We ran HSE06 on r2SCAN geometries on an In atom (bonded to 6 O; 3.24 Å from the defect) at interstitial H (charge -1; as H on metal; nearest metals In at 1.8 Å, Zn at 2.2 Å, In at 2.8 Å, In at 3.2 Å and In at 3.2 Å) in amorphous In-Ga-Zn oxide (In:Ga:Zn = 10:1:1) (remark: such values missed their lab check, which had only other elements; a learned potential made the glass; usually not the lowest form at this charge; includes a lasting rearrangement of the glass) and found that its quadrupole coupling C_Q of ¹¹⁵In is 220 MHz.
We ran LAK on r2SCAN geometries on an In atom (bonded to 5 O; 3.36 Å from the defect) at an O vacancy holding two H (charge 0; as two H on metals; the missing O was bonded to 1 In, 1 Ga and 1 Zn; nearest metals Ga at 1.8 Å, Zn at 1.9 Å, In at 2.2 Å, Ga at 3.2 Å and Ga at 3.5 Å) in amorphous In-Ga-Zn oxide (In:Ga:Zn = 3:2:1) (remark: such values missed their lab check, which had only other elements; a learned potential made the glass; the sign means little, as η is near 1) and found that its quadrupole coupling C_Q of ¹¹⁵In is -78 MHz.
When an In atom (bonded to 6 O at 2.03 to 2.33 Å) in amorphous In-Ga oxide (In:Ga = 3:1) (defect-free, quenched sample 8) is calculated with r2SCAN (remark: such values missed their lab check, which had only other elements; a learned potential made the glass), the quadrupole coupling C_Q of ¹¹⁵In is 184 MHz and the field-gradient asymmetry η is 0.56.
We ran HSE06 on r2SCAN geometries on an In atom (bonded to 5 O at 2.09 to 2.16 Å) (the lower in coupling of 2 such) in indium zinc oxide (amorphous, 5 In per 1 Zn) (pristine, quenched model 4) (remark: such values missed their lab check, which had only other elements; a learned potential made the glass) and found that its quadrupole coupling C_Q of ¹¹⁵In is -198 MHz.
When an In atom (bonded to 5 O; 3.37 Å from the defect) at an O vacancy holding one H (charge +1; as H on metal; the missing O was bonded to 4 In; nearest metals In at 1.9 Å, In at 2.2 Å, In at 2.2 Å, In at 2.7 Å and In at 3.4 Å) in amorphous In₂O₃ (a-In₂O₃) is calculated with r2SCAN (remark: such values missed their lab check, which had only other elements; a learned potential made the glass), the quadrupole coupling C_Q of ¹¹⁵In is 327 MHz and the field-gradient asymmetry η is 0.29.
When an In atom (bonded to 5 O and 1 H; to 6 O without the defect; 1.99 Å from the defect) at an O vacancy holding one H (charge -1; as H on metal; the missing O was bonded to 3 In and 1 Ga; nearest metals Ga at 1.8 Å, In at 2.2 Å, In at 2.4 Å, In at 2.7 Å and Ga at 2.8 Å) in amorphous In-Ga oxide (In:Ga = 1:2) is calculated with LAK on r2SCAN geometries (remark: such values missed their lab check, which had only other elements; a learned potential made the glass; metals trap two of the electrons, and in HSE06 such forms are almost never as stable as charge +1; includes a lasting rearrangement of the glass), the quadrupole coupling C_Q of ¹¹⁵In is 187 MHz.